We ran rVV10 on triclinic TaMoS₄ (space group #1) and found that its DOS within ~0.4 eV of E_F is 0.498 states/eV per atom.
When the point defect Nᵢ⁰ in tetragonal NbRh₅Si (space group #123) (cell size N_atoms = 28) is calculated with r2SCAN, the DOS within ~0.4 eV of E_F is 0.650 states/eV per atom.
We ran TM on La4Pt2Pd6Al7Ni (space group Amm2) (middle pair) and found that its DOS within ~0.4 eV of E_F is 0.726 states/eV per atom.
We ran r²SCAN+SOC on the point defect Ag_Au in orthorhombic AuCu₄Sn₃ (space group #25) (1-in-4 replacement) and found that its DOS within ~0.4 eV of E_F is 0.385 states/eV per atom.
We ran LDA on fcc platinum and found that its DOS within ~0.4 eV of E_F is 1.480 states/eV per atom.
When the point defect Cl_Se (site 1 of 2) in monoclinic Zr₆C₂NSe₃ (space group #12) (1-in-9 replacement) is calculated with HSE06, the DOS within ~0.4 eV of E_F is 0.356 states/eV per atom.
We ran PBEsol on the point defect Ti_Mn⁰ in orthorhombic AgMnTiS₄ (space group #74) (cell size N_atoms = 28) and found that its DOS within ~0.4 eV of E_F is 0.507 states/eV per atom, its spin polarization P close to the Fermi level is 9.25 %, its cell spin magnetic moment is 4.598 Bohr magnetons and its largest single-site spin moment (m_max) is 3.332 Bohr magnetons.
When orthorhombic LaPtGe₃ (space group #42) is calculated with PBEsol, the DOS within ~0.4 eV of E_F is 0.286 states/eV per atom.
We ran HSE06 on the point defect Cd_Al (14-fold site) in tetragonal ScTiNi₄Al₂ (space group #123) (1-in-8 replacement) and found that its DOS within ~0.4 eV of E_F is 0.450 states/eV per atom.
When the point defect N_O (site 2 of 3) in orthorhombic Sr₂Cu₃O₅ (space group #65) (1-in-20 replacement) is calculated with LDA, the DOS within ~0.4 eV of E_F is 0.337 states/eV per atom.
We ran HSE12s on trigonal Ru₂Co (space group #164) and found that its DOS within ~0.4 eV of E_F is 0.573 states/eV per atom, its spin polarization P close to the Fermi level is -13.17 % and its largest single-site spin moment (m_max) is 2.508 Bohr magnetons.
We ran HSE06+D3(BJ) on the point defect Se_Mo⁰ (next to 6 S) in monoclinic NbMo₃S₇Se (space group #6) (cell size N_atoms = 24) and found that its DOS within ~0.4 eV of E_F is 0.104 states/eV per atom.
When IrNi5Cu2 (space group Immm) is calculated with LDA, the DOS within ~0.4 eV of E_F is 1.549 states/eV per atom.
We ran HSE12 on a neutral Al-on-Ni antisite (site 1 of 3) in CoNi3Cu2Al6 (space group Amm2) (24-atom cell) and found that its DOS within ~0.4 eV of E_F is 0.152 states/eV per atom, its spin polarization P close to the Fermi level is -10.59 %, its cell spin magnetic moment is 2.401 Bohr magnetons and its largest single-site spin moment (m_max) is 1.475 Bohr magnetons.
We ran HSE06 on tetragonal Y₂AuZn₇ (space group #115) and found that its DOS within ~0.4 eV of E_F is 0.440 states/eV per atom.
We ran PBEsol on monoclinic TiInAl₂N₄ (space group #6) and found that its DOS within ~0.4 eV of E_F is 0.383 states/eV per atom, its spin polarization P close to the Fermi level is 26.41 %, its largest single-site spin moment (m_max) is 0.490 Bohr magnetons and its ΔH_mix relative to TiAlN₂ (P3m1) and InAlN₂ (P3m1) is 43.71 meV per atom.
We ran HSE06 on tetragonal YIrAsO (space group #129) and found that its DOS within ~0.4 eV of E_F is 0.240 states/eV per atom.
We ran mBEEF on Br substituting for Te in Cr5Te4Se4 (space group C2/m) (1 in 8) and found that its DOS within ~0.4 eV of E_F is 0.233 states/eV per atom, its spin polarization P close to the Fermi level is 65.52 %, its cell spin magnetic moment is 29.25 Bohr magnetons and its largest single-site spin moment (m_max) is 3.300 Bohr magnetons.
We ran r²SCAN+rVV10 on the point defect Pd_Pt in tetragonal BaPtSi₃ (space group #107) (1-in-5 replacement) and found that its DOS within ~0.4 eV of E_F is 0.310 states/eV per atom.
When a neutral Mn vacancy in Li2ScMnSe4 (space group P2/m) (32-atom cell) is calculated with PBEsol, the DOS within ~0.4 eV of E_F is 0.190 states/eV per atom, the spin polarization P close to the Fermi level is 35.78 %, the cell spin magnetic moment is 9.07 Bohr magnetons and the largest single-site spin moment (m_max) is 3.126 Bohr magnetons.
When TaMoCuAl8 (space group Cm) is calculated with r²SCAN+SOC (remark: doubtful: the average over energy may be far from the value at the Fermi level itself, and can even change the other way), the DOS within ~0.4 eV of E_F is 0.226 states/eV per atom.
When the point defect V_Pt⁰ (site 1 of 2) in tetragonal Ca₈Pt₅Au (space group #82) (cell size N_atoms = 28) is calculated with HSE06, the DOS within ~0.4 eV of E_F is 0.359 states/eV per atom.
When a neutral Te-on-Pd antisite in TiPdTe4 (space group P-3m1) (24-atom cell) is calculated with HISS, the DOS within ~0.4 eV of E_F is 0.303 states/eV per atom.
When a neutral H interstitial in Sr6ZnIn (space group C2/m) (32-atom cell) is calculated with r2SCAN (remark: doubtful: the average over energy may be far from the value at the Fermi level itself, and can even change the other way), the DOS within ~0.4 eV of E_F is 0.839 states/eV per atom.
When the point defect V_Sn⁰ (next to 3 Si and 1 Sn) in monoclinic Sn₃GeSi₁₂ (space group #8) (cell size N_atoms = 32) is calculated with PBEsol (remark: doubtful: it relaxed to a cell whose proportions differ from the given one's by over 8%), the DOS within ~0.4 eV of E_F is 0.168 states/eV per atom.
When the point defect V_Ni⁰ in tetragonal Ti₂Ni₂Ga (space group #127) (cell size N_atoms = 30) is calculated with r2SCAN, the DOS within ~0.4 eV of E_F is 0.648 states/eV per atom.
When SrPtCuAl5 (space group Imm2) is calculated with r2SCAN, the DOS within ~0.4 eV of E_F is 0.262 states/eV per atom.
We ran PBEsol on Mg3MoN3 (space group Cmcm) and found that its DOS within ~0.4 eV of E_F is 0.154 states/eV per atom.
We ran LDA on the point defect In_Pd in hexagonal Ag₂PdSn (space group #187) (1-in-9 replacement) (remark: doubtful) and found that its DOS within ~0.4 eV of E_F is 0.464 states/eV per atom.
When orthorhombic NbTa₂NiAl₈ (space group #69) is calculated with PBEsol, the DOS within ~0.4 eV of E_F is 0.495 states/eV per atom.
When U3Si (space group I4/mcm) is calculated with LDA, the DOS within ~0.4 eV of E_F is 2.293 states/eV per atom.
We ran HSE06 on Ba2SrIn (space group P4mm) and found that its DOS within ~0.4 eV of E_F is 0.994 states/eV per atom.